Calculated properties

Ru (P63/mmc), C-N pair (interstitial C and interstitial N), 96-site supercell
functional: r2SCAN
d(C–N) in the lowest-energy structure found: 4.29 Å

[Zr(C4H4O4)(OH)2(H2O)2] dissolved in water, distorted octahedral, singlet, ligand bound by 2 carboxyl O; ligand, in any protonation state: succinate
functional: B3LYP-D4/C-PCM with no outer waters
bond length r(O-H) at the H bearing the most positive charge: 0.972 Å
ZPVE: 408.2 kJ/mol
coordination number of zirconium: 6

a shorted capacitor of polar (Pca21) ZrO2 (001) between W(110) electrodes, 10 cation planes thick, bcc W strained to fit the film, abrupt single-domain model, polarization counted from cubic fluorite
functional: r²SCAN+rVV10
remark: not checked against measurements
electric field across the film thickness (negative when opposing the polarisation): 1.3 MV/cm

AlN, substitutional Si on the Al site complexed with substitutional Sc on the Al site, charge 0, spin 1/2, about C1 symmetry, nucleus: Al with 4 N at 1.87 to 1.90 Å, 5.29 Å from the atom with the most spin
functional: HSE06
aluminum-27 nuclear quadrupole coupling eQV_zz/h: 2.54 MHz
EFG asymmetry parameter η: 0.72
net unpaired spin inside the atomic Voronoi polyhedron: 0.007 electrons
s contribution to the site's PAW-sphere spin magnetisation: 0.003 electrons
p-projected spin magnetization within the atom's PAW sphere: 0.002 electrons

ZnO, substitutional Au on the Zn site, in its lowest form at each charge
functional: HSE06
remark: not checked against measurements
minimum eigenvalue of the elastic dipole tensor P(q = +1), electron chemical potential at the VBM (positive for a defect that expands the host): 5.2 eV
middle eigenvalue of the elastic dipole tensor, charge state +1, E_F at the valence band maximum (positive for lattice expansion): 10.9 eV
elastic dipole tensor, max. principal value (q = +1, E_F at VBM, > 0 for expansion): 17.7 eV

Al3Ni2 (P-3m1), free-standing 1.06 nm diameter [0001] nanowire, 32 atoms per repeat, as Al19Ni13
functional: RPBE on rescaled r²SCAN geometries
remark: not checked against measurements
excess energy with respect to bulk at 0 K with metallic nickel as the reference for surplus atoms: 0.529 eV per atom
nominal-area surface energy γ (0 K, excess atoms at the chemical potential of bulk Ni metal): 1.61 J m-2

dried non-crystalline SiO2 with strained, surface-exposed Si and free OH at an areal density of 1.4 nm⁻², O atom (bonded to O, and to Si of the surface) of intact adsorbed O3, coverage 0.69 per nm²
functional: PBEsol ΔSCF on r²SCAN+rVV10 geometries
remark: not checked against measurements; one small patch, and a learned potential made the glass; the surface is metastable, as it has a lower form; less sure, as electrons probably drifted into a level that the hole pulls down
O 1s binding energy shift relative to O bonded to O in gas-phase O3: -3.23 eV

clean α-Al2O3(0001) surface, Co atom (bonded to 5 C and Co, and to Al of the surface) of intact adsorbed dicobalt hexacarbonyl tert-butylacetylene, coverage 0.73 per nm²
functional: HSE06 ΔSCF on r²SCAN+rVV10 geometries
remark: its lab check passed, but had no case like this; its calibration, in a metal, may not carry over; a bond of the surface opens; less sure, as electrons probably drifted into a level that the hole pulls down; less sure for a transition metal in a compound
Co 2p3/2 binding energy (referenced to the vacuum level of the adsorbate-free surface, calibrated to one measured line): 787.08 eV

GaP (F-43m) with Se on 6.25% of the P sites (1.5×10²¹ cm⁻³), periodic array of neutral dopants, at the undoped r2SCAN lattice, no spin-orbit coupling
functional: TASK on r²SCAN geometries
remark: not checked against measurements
v_doped/v_undoped (band velocity at the Fermi surface, supercell folding corrected): 1.01
retained spectral weight (unfolded band, Fermi surface): 91 %
Se-projected weight of the band at E_F: 4.1 %
projected weight of the undoped band on the atom to be replaced, at the Fermi surface: 2.5 %

Mo-doped MgZnO2 (Pmc2₁), 12.5% Mo_Mg, 2.6×10²¹ cm⁻³, ordered alloy, periodic array of neutral dopants, at the undoped r2SCAN lattice, site symmetry 1, no spin-orbit coupling
functional: LAK on r²SCAN geometries
remark: not checked against measurements; the host is distorted throughout the cell; another form is close in energy, and other methods may prefer it; one dopant per cell can't show mixed charge states
host-band free-carrier count per dopant: 0.00

InAs, substitutional Gd on the In site, neutral, 1e20 defects/cm³
functional: r²SCAN + T-matrix and Boltzmann transport
remark: this method missed its lab check; the host's gap nearly or wholly closes in this functional
average phonon-defect relaxation rate 1/τ at 0.5 THz, force-constant change only: 0.30 ns⁻¹
average phonon-defect relaxation rate 1/τ at 1 THz, force-constant change only: 13 ns⁻¹
average phonon-defect relaxation rate 1/τ at 1.5 THz, force-constant change only: 58 ns⁻¹
average phonon-defect relaxation rate 1/τ at 2 THz, force-constant change only: 23 ns⁻¹

an intermediate of the gas-phase ligand exchange TaBr5 + TiCl4 → TaBr4Cl + TiBrCl3, singlet, with both the old and the new bonds
functional: r²SCAN-D4//ωB97X-D3(BJ)
remark: not checked against measurements
relative enthalpy ΔH at 298 K (isolated reactants taken as zero): -19.6 kJ/mol

AlIr (Pm-3m), Cr diffusing by the vacancy mechanism, on Al's site, paired with a vacancy of Al
functional: PBEsol on r²SCAN geometries
remark: not checked against measurements; activation energies built on it missed their lab check
E_m (3D): 3.47 eV
E_saddle,max (solute hops) − E_min (solute–vacancy pair): 3.47 eV

adsorbed SiH3 on Ir(111) bearing 1.9 preadsorbed 1,1,1,5,5,5-hexafluoroacetylacetonate (hfac) groups per nm², 1.61 nm² cell, hfac: hexafluoroacetylacetonate
functional: RPBE//rev-vdW-DF2
remark: the same calculation in rev-vdW-DF2 missed its lab check on clean surfaces; a bond is so stretched that an adsorbate may be little more than its pieces; an adsorbed state may be short-lived
formation energy (reference species: SiH4(g), H2(g)): -0.60 eV

the reaction SiHI2* → SiI2* + H* on Si-terminated Mo3Si(110) precovered with 14.8 F per nm², 1.35 nm² cell
functional: RPBE//rev-vdW-DF2
remark: the surface itself rearranges; the layer rearranges into a higher form than its reference, and a lower one may exist; the layer has a lower arrangement that the search missed; may include a further rebuilding of the surface
intrinsic activation energy of the surface step, from the adsorbed reactant: 0.72 eV

the aqueous cleavage of the Si-O bond of Si(CH3)(OH)2-OSiH3 (a cluster model of a low-k organosilicate) by water (helped by acetic acid), 3 further explicit waters, etchant at 1 mol/L, associative path
functional: ωB97M-V/SMD//B3LYP-D4
remark: this method missed its lab check
Gibbs energy of activation at 25 °C taken as the largest increase from the reactants or any preceding minimum: 94.6 kJ/mol
lg(k/s⁻¹) per bond from Eyring theory at 25 °C and c(etchant) = 1 mol/L: -3.8
log_10 of the per-bond second-order Eyring rate constant (M⁻¹ s⁻¹) at 25 °C in the dilute limit: -3.8

aqueous reaction H3PO4 + Ga(OH)2(OGaCl2(H2O))(H2O) → P(O)(OH)2(OGaCl2(H2O)) + Ga(OH)3(H2O), undissociated molecules at 1 mol/L in pure water, no explicit solvent
functional: ωB97M-V/C-PCM//B3LYP-D4
remark: checked against only a few measurements
free-energy change ΔG from reactants to products at 25 °C: 13.0 kJ/mol

clean α-Fe2O3(01-12) surface, reaction Fe* + WF6(g) → [1 W in Fe's place, with 3 F adsorbed]* + FeF3(g) at a top Fe atom (originally bonded to 5 O), 1.35 nm² cell
functional: rev-vdW-DF2//r²SCAN+rVV10
remark: not checked against measurements; a structure isn't fully relaxed
energy of reaction for the conversion: 0.25 eV

AlNi3 (Pm-3m), antisite disorder, long-range order parameter 0.00, where 1 is ordered and 0 random, begun with parallel moments, atoms at rest, averaged over directions, two spin channels in parallel
functional: LDA + Kubo-Greenwood on PBEsol geometries
remark: not checked against measurements; spin mixing could raise it; any ferromagnetism of this host is weak, and may not be real
ρ_0: 49.8 μΩ cm

initially bare Au(100), after adsorbing 3.0 Cl per nm², removal of one surface atom as AuCl(g), 1.34 nm² cell
functional: r²SCAN+rVV10
remark: not checked against measurements; an upper bound
removal energy at the easiest site found, with any ligands taken from the surface: 3.94 eV

a-In–Ga–Zn–O with cation ratio In:Ga:Zn = 1:3:2, O atom (bonded to 1 In, 1 Ga and 1 Zn; to 1 In, 2 Ga and 1 Zn without the defect; 3.15 Å from the defect) at an O vacancy with one H 2.1 Å away (charge -1; as H on metal; the missing O was bonded to 1 In, 1 Ga and 1 Zn; the metals nearest to the vacant site are Zn at 1.5 Å, Ga at 1.6 Å, In at 2.4 Å, Ga at 3.1 Å and Zn at 3.3 Å)
functional: r2SCAN
remark: such values missed their lab check; a learned potential made the glass; the structure isn't a minimum in HSE06; metals trap two of the electrons, and in HSE06 such forms are almost never as stable as charge +1
nuclear quadrupole coupling constant C_Q of ¹⁷O: -3.17 MHz
EFG asymmetry parameter η: 0.26

atomic Cl adsorbed on Ni/Si-terminated NiSi(111) precovered with 1.9 (EtCp) per nm², 1.54 nm² cell
functional: r²SCAN+rVV10//rev-vdW-DF2
remark: the same calculation in rev-vdW-DF2 missed its lab check on clean surfaces
adsorption energy (negative values indicate binding): -4.07 eV

clean Ge(100)-p(2×2) with buckled dimers, gain peak (mostly the symmetric C-H stretch of CH3 bonded to N) in the infrared difference spectrum (after less before, reacting groups only, field normal to the surface, 20 cm-1 line width) of the step Hf(NMe2)4 → Hf(NMe2)3* + NMe2*, 1.3 nm² cell
functional: r²SCAN+rVV10
remark: not checked against measurements; the product may have lower forms
IR intensity gain per cell, expressed as a single line of equal peak height: 100 km/mol

amorphous Ga-Zn oxide (Ga:Zn = 1:1), H atom (of a hydroxyl; nearest O at 0.984 and 1.98 Å; its O has Zn at 1.96 Å (which has 3 O), Zn at 2.13 Å (4 O), Zn at 2.25 Å (4 O)) at an O vacancy holding two H (charge +2; as one H on metal and a hydroxyl; the missing O was bonded to 1 Ga and 2 Zn; nearest metals Ga at 1.7 Å, Zn at 2.1 Å, Zn at 2.1 Å, Zn at 2.9 Å and Zn at 3.8 Å)
functional: LAK on r²SCAN geometries
remark: such values missed their lab check, which had only other elements; a learned potential made the glass
²H quadrupolar coupling constant (C_Q): 0.242 MHz
EFG asymmetry parameter η: 0.02

c-BN, H at an interstitial site complexed with substitutional Be on the B site, charge -1, spin 1/2, about C3v symmetry, nucleus: N with 3 B at 1.51 to 1.54 Å and 1 Be at 1.68 Å, 1.84 Å from the atom with the most spin, mean of 3 alike
functional: HSE06
remark: this charge is never the stable one
¹⁴N A-tensor eigenvalue of smallest magnitude: 24.0 MHz
intermediate-magnitude principal value of the ¹⁴N hyperfine tensor: 24.1 MHz
largest-magnitude principal value of the ¹⁴N hyperfine tensor: 34.3 MHz
core spin-polarisation contribution to the ¹⁴N Fermi contact term: -2.65 MHz

amorphous In-Ga oxide (In:Ga = 2:1), O atom (bonded to 1 In and 2 Ga; 3.01 Å from the defect) at interstitial H (charge +1; as a hydroxyl; nearest metals In at 2.5 Å, In at 2.6 Å, Ga at 2.6 Å, In at 3.0 Å and In at 3.3 Å)
functional: r2SCAN
remark: such values missed their lab check; a learned potential made the glass
nuclear quadrupole coupling constant C_Q of ¹⁷O: 4.96 MHz
EFG asymmetry parameter η: 0.46

ZrHfO4 (Pc), H at an interstitial site complexed with substitutional C on the O site, on the O site with 1 Hf + 2 Zr neighbours at a mean 2.11 Å, net spin 0 μB at charge +3 and 1 μB at charge +2, in a metastable form at charge +2
functional: r2SCAN
remark: it has rearranged away from the named sites; one charge is never the lowest (negative U)
ΔQ (+3/+2): 4.03 amu^½ Å
largest shift in atomic position between the relaxed +3 and +2 charge states: 0.44 Å

c-CCCH2CHCHCHCHCH/Rh(100)
functional: rev-vdW-DF2
remark: this method missed its lab check
formation energy (reference species: CH4(g), H2(g)): 6.89 eV

otherwise H-covered Si(111), band of the Si-Si stretch of SiH2 bonded to Cl and Si (mixed with the motion of the slab's own bonds; one mode per cell) at the reacting site after the step SiH2Cl2(g) → SiH2Cl* + Cl* (at two neighbouring top atoms (bare Si and bare Si)), 1.2 nm² cell
functional: rev-vdW-DF2
remark: the product may have lower forms
average length of the stretching bonds: 2.363 Å

Al7InN8 (Cm), substitutional K on the In site, an ordered alloy
functional: HSE06
remark: a further charge may be stable
max. stable charge state q: 2 e
lowest value of q among the stable charge states: -2 e

wurtzite AlN with Ca on 25% of the cation sites and Sn on 25% of the cation sites, stress-free, one quasi-random Al24Ca12Sn12N48 cell, single domain
functional: LDA
remark: the same calculation in r2SCAN+rVV10 missed its lab check; the gap is narrow, which makes responses unsure
piezoelectric strain coefficient d33: 14.0 pm/V
piezoelectric strain coefficient d31: -6.1 pm/V
piezoelectric strain coefficient d15: -6.5 pm/V
d33,f piezo coefficient of a clamped thin film (c-axis direction): 8.11 pm/V

clean Si0.75Ge0.25(001)-2×1, strained to the lattice of Si (−1.0%), reaction Bi (adatom) + Si (top layer) → Bi (top layer) + Si (adatom) (an adatom's exchange into the top layer), 2.36 nm² cell
functional: rev-vdW-DF2//r²SCAN+rVV10
remark: not checked against measurements; one random arrangement of the alloy
reaction energy ΔE: -0.16 eV
reaction energy for forming the product at the most favourable site found: -0.26 eV